First-principles data

Crystal; Case; Functional; Remark; Result
amorphous HfO2 on amorphous InGaZn4O7; "O atom (bonded to 3 Zn at 1.98 to 2.01 Å and 1 In at 2.22 Å; 3.4 Å from the defect's centre; 3.3 Å into the amorphous InGaZn4O7 from the interface) at an O vacancy with added N (charge -1; 0.9 Å into the amorphous InGaZn4O7 from the interface) in a stack"; r2SCAN ΔSCF on HSE06 geometries; "atoms' shifts narrowly missed their lab check; one small model of the interface"; core-level O 1s binding-energy shift (relative to the same atom without the defect) -0.02 eV
CH3CH(CH3)NCHCH* → CH3CH(CH3)N* + C2H2* on Al-terminated Ni2Al3(10-11); -; optB88-vdW//rev-vdW-DF2; the same calculation in rev-vdW-DF2 missed its lab check; activation barrier from the adsorbed reactant 1.27 eV
a 3-atom Au cluster on monolayer 1T-SnS2; lowest form found, unreacted with the surface; rev-vdW-DF2; "the same calculation in r2SCAN+rVV10 missed its lab check; a much lower form may have been missed; rests on an intact structure that is metastable against reacting with the surface; the flat form may be barely stable, or a saddle"; "binding energy per atom against isolated adatoms (positive if bound) 0.64 eV; energy to detach one atom as an isolated adatom 1.35 eV"
hydroxylated m-ZrO2(001) slab carrying 7.5 bridging OH groups per square nanometre; reaction O-H* + SiH3(NiPr2) → O-SiH3* + HNiPr2 (first ligand exchange), 1.07 nm² cell; HSE06-D3(BJ)//r2SCAN+rVV10; "r2SCAN+rVV10 missed its lab check on barriers; other bonds change too; the saddle may be that of another motion"; "activation barrier (from an intermediate) 0.25 eV; transition-state energy (relative to the separated reactants) -0.80 eV; reverse barrier (from the adsorbed products) 0.94 eV; overall barrier (largest rise from any state to a later one, desorption included) 0.87 eV"
amorphous In-Ga oxide (In:Ga = 3:1); "O atom (bonded to 4 In; 3.96 Å from the defect) at interstitial H (charge +1; as a hydroxyl; nearest metals In at 2.6 Å, In at 2.6 Å, In at 2.6 Å, In at 2.8 Å and In at 3.2 Å)"; HSE06 on r2SCAN geometries; "such values missed their lab check; a learned potential made the glass; includes a lasting rearrangement of the glass; the sign means little, as η is near 1"; quadrupole coupling C_Q of ¹⁷O 1.44 MHz
NH2/NH-terminated β-Si3N4(0001) (6.0 NH2/nm², 6.0 NH/nm²); etch step (*N)2(*NH)Si(CF3) + HCl(g) → (*N)2(*NH)SiCl + CHF3(g) (HCl replacing CF3), 1.50 nm² cell; HSE06-D3(BJ)//r2SCAN+rVV10 with a CCSD(T) cluster correction; "r2SCAN+rVV10 missed its lab check on barriers; a higher saddle may lie on the way; a proton is already shared or passed in the adsorbed state"; activation barrier (from the adsorbed state) 3.32 eV
non-crystalline In-Ga oxide of metal composition In:Ga = 1:5; "Ga atom (bonded to 4 O; 3.07 Å from the defect) at interstitial H (charge -1; as H on metal; nearest metals In at 1.7 Å, Ga at 2.3 Å, Ga at 2.7 Å, Ga at 2.9 Å and Ga at 3.0 Å)"; LAK on r2SCAN geometries; "such values missed their lab check; a learned potential made the glass; usually not the lowest form at this charge; includes a lasting rearrangement of the glass"; quadrupole coupling C_Q of ⁷¹Ga 21.3 MHz
interstitial H near the HfO2/Si(001) interface; 0.2 Å into the Si from interface 1, the upper (001) face of Si against HfO2, bonded to 1 O at charge +1, bonded to 2 Hf at charge -1, Fermi level at the VBM of Si, against H2 molecules; HSE; "one site in one model; its depth differs with its charge; not checked against measurements"; "formation energy (charge +1) -1.17 eV; formation energy (charge -1) 1.69 eV"